Calculated properties

Q: What does DFT-PBEsol give for the (010) surface of Zn₂HfSnO₆ in P2₁/c, monoclinic (8.0 Å film)?
A: The surface energy γ is 1.2 J/m2.

Task: estimate the DFT-PBE result for the (010) surface of PbHfS3 in Pnma (5.7 Å film).
Answer: IP 5.8 eV

Task: estimate the HSE06@PBE result for neutral zinc on the cadmium site (next to 1 S and 3 Se) in Cd₃ZnS₂Se₂ in P3m1, trigonal (32-atom cell).
Answer: calculated max. energy gap near EF 1.620 eV and calculated HOMO-LUMO gap 1.620 eV

Q: What does DFT (LDA) give for the (11-20) surface of MoN in P6₃/mmc, hexagonal (4.2 Å film) (remark: doubtful: it includes the strain energy of another functional's geometry)?
A: The surface energy γ is 3.0 J/m2.